First-principles data

| crystal | space group | system | theory | remark | result |
|---|---|---|---|---|---|
| RbAgC$_2$ | P4/mmm, tetragonal | cesium replacing rubidium (Cs$_\text{Rb}$), substituted fraction x = 1/8 | PET-MAD-S 1.6 (machine-learned potential) | - | substitution energy E$_{sub}$ 0.06 eV |
| PtSe$_4$ | P2$_1$/c, monoclinic | atomically thin sheet, number of layers: 2 | r²SCAN+D3(BJ)+SOC | - | work function 5.02 eV |
| NaSr$_3$PbB$_3$N$_6$ | R$\bar{3}$m, rhombohedral | - | DFT (r2SCAN) | - | formation energy -0.99 eV atom⁻¹ |
| ScZr$_2$Co | Pnma, orthorhombic | (100) facet, film thickness 15.4 Å | BEEF-vdW | - | work function 3.69 eV |
| beta-tungsten monoboride | - | - | r²SCAN+SOC | - | electronic density of states near the Fermi level (within about 0.4 eV) 0.364 states/eV per atom |
| tantalum hemicarbide | P$\bar{3}$1m, trigonal | (10$\bar{1}$0) facet, film thickness 17.1 Å | r²SCAN+SOC | doubtful: it includes the strain energy of another functional's geometry | surface energy 3.53 J/m2 |
| MgPt$_2$Ga | P6$_3$/mmc, hexagonal | - | rev-vdW-DF2 | doubtful: it includes the strain energy of another functional's geometry | formation energy -0.64 eV atom⁻¹ |
| boron disulfide | P2$_1$/c, monoclinic | germanium replacing boron (Ge$_\text{B}$) (site 2 of 2), substituted fraction x = 1/8 | r²SCAN+D3(BJ) | - | unit-cell parameter a 6.857 angstrom; lattice constant b 10.77 angstrom; unit-cell parameter c 7.541 angstrom; avg. dopant–NN distance (3 neighbors) 2.235 angstrom; change in cell volume per atom 1.228 % |
| AlB2-type scandium diboride | P6/mmm, hexagonal | calcium replacing scandium (Ca$_\text{Sc}$), substituted fraction x = 1/8 | r²SCAN+D3(BJ)-ATM | - | electronic density of states near the Fermi level (within about 0.4 eV) 0.270 states/eV per atom |
| MoSi2-type Ti2Pd | I4/mmm | - | SCAN | - | electronic density of states near the Fermi level (within about 0.4 eV) 0.676 states/eV per atom |
| Bi2Ge2O7 | C2/m | (110) surface, 5.7 Å film | MACE-MPA-0 (machine-learned potential) | - | surface energy 0.62 J/m2 |
| ScHf$_2$NiCu$_2$Al$_3$ | Amm2, orthorhombic | - | hybrid DFT (HSE06) | - | electronic density of states near the Fermi level (within about 0.4 eV) 0.440 states/eV per atom |
| Mg$_2$RhAl$_3$ | P6$_3$/mmc, hexagonal | neutral missing magnesium atom (v$_\text{Mg}$), 36-atom supercell, referenced to the pure elements | hybrid DFT (HSE06) | doubtful: it includes the strain energy of another functional's geometry | ΔE$_f$ 1.81 eV |
| Sc$_6$SiSe$_5$ | - | slab cut parallel to the (010) plane, film thickness ~12 Å, {110}-oriented with respect to the parent cubic axes, Fe in place of the outermost Sc | MS-PBEl | - | theoretical E$_{gap}$ 0.00 eV |
| MgPt2In | I4/mmm | neutral Mg vacancy, 32-atom cell | DFT (PBEsol) | - | electronic density of states near the Fermi level (within about 0.4 eV) 0.265 states/eV per atom |
| InAu$_2$Sb | P$\bar{6}$m2, hexagonal | (11$\bar{2}$0) facet, film thickness 6.5 Å | DFT (PBEsol) | - | work function 4.61 eV |
| YRuCu | C2/m | Ca substituting for Y, 1 in 12 | DFT (PBEsol) | - | electronic density of states near the Fermi level (within about 0.4 eV) 0.648 states/eV per atom |
| Sc$_3$Pd$_2$Zn$_3$ | P$\bar{6}$2m, hexagonal | neutral zinc interstitial (Zn$_\text{i}$), 24-atom supercell, referenced to the pure elements | hybrid DFT (HSE06) | doubtful: it includes the strain energy of another functional's geometry | ΔE$_f$ -0.42 eV |
| calcium orthostannate | Pbam, orthorhombic | scandium replacing calcium (Sc$_\text{Ca}$), substituted fraction x = 1/8 | MS1 | doubtful: it includes the strain energy of another functional's geometry | substitution energy E$_{sub}$ 0.36 eV |
| Cu$_9$SbAs$_2$S$_{12}$ | I$\bar{4}$2m, tetragonal | phosphorus replacing arsenic (P$_\text{As}$), substituted fraction x = 1/4 | DFT (LDA) | doubtful: it includes the strain energy of another functional's geometry | substitution energy E$_{sub}$ -0.58 eV |
| orthorhombic TlO4Cl | Pnma | (001) surface, 11.2 Å film | DFT (r2SCAN) | - | surface energy 0.11 J/m2 |
| Nb$_2$IrPd | P4/mmm, tetragonal | (110) facet, film thickness 4.0 Å | DFT (r2SCAN) | - | work function 4.23 eV |
| CuSbTe | P2$_1$3, cubic | phosphorus replacing tellurium (P$_\text{Te}$), substituted fraction x = 1/8 | DFT (r2SCAN) | - | unit-cell parameter a 6.493 angstrom; avg. dopant–NN distance (4 neighbors) 2.479 angstrom; change in cell volume per atom -2.538 % |
| Mn$_3$Fe$_9$CoNi$_2$ | Cm, monoclinic | - | MACE-MPA-0 (machine-learned potential) | - | modulus of rigidity (Hill average) 54.15 GPa; polycrystalline Young's modulus (Hill) 136.9 GPa; highest zone-center phonon frequency of the computed cell 201.1 cm⁻¹; E$_{mix}$ (ref. MnFe$_3$Ni and MnFe$_3$Co, both R3m) 5.975 meV/atom; VRH Poisson's ratio 0.264; polycrystalline longitudinal sound velocity 4.484 km/s |